ωB97M-V//ωB97X-D3(BJ) gives gaseous CrCp⁺ (cation of: (cyclopentadienyl)chromium) a spin multiplicity of the ground state of 5.
ωB97M-V//PBE0-D3(BJ) predicts that gaseous Mn(OAc)2 has a ground-state spin multiplicity of 6.
ωB97M-V//ωB97X-D3(BJ) predicts that gaseous BCl2(NH3)⁻ (in loosely held pieces, anion of: amminedichloroboron) has a spin multiplicity of the ground state of 1.
ωB97M-V//ωB97X-D3(BJ) gives gaseous MoOI2 (name: diiodooxomolybdenum) a spin multiplicity of the ground state of 3.
ωB97M-V//ωB97X-D3(BJ) gives gaseous CrOCl2⁻ (anion of: dichlorooxochromium) a spin multiplicity of the ground state of 4.
ωB97M-V//ωB97X-D3(BJ) gives gaseous SnH3⁻ (anion of: tin trihydride) a spin multiplicity of the ground state of 1.
ωB97M-V//ωB97X-D3(BJ) gives gaseous IrO2(OH) (name: hydroxodioxoiridium) a spin multiplicity of the ground state of 1.
ωB97M-V//ωB97X-D3(BJ) gives gaseous Mo(CO)2(PF3)⁻ (anion of: dicarbonyl(trifluorophosphine)molybdenum) a spin multiplicity of the ground state of 2.
ωB97M-V//ωB97X-D3(BJ) predicts that gaseous MoMe(CO)3⁺ (cation of: tricarbonyl(methyl)molybdenum) has a spin multiplicity of the ground state of 1.
ωB97M-V//ωB97X-D3(BJ) gives gaseous RuO(NH2NH)F3 a ground-state spin multiplicity of 1.
ωB97M-V//ωB97X-D3(BJ) gives gaseous Ir(CO)2⁻ (anion of: dicarbonyliridium) a spin multiplicity of the ground state of 1.
ωB97M-V//ωB97X-D3(BJ) gives gaseous Ta(NEtMe)2⁻ (anion of: bis(ethylmethylamido)tantalum) (remark: a ground state's spin is unsure) a spin multiplicity of the ground state of 3.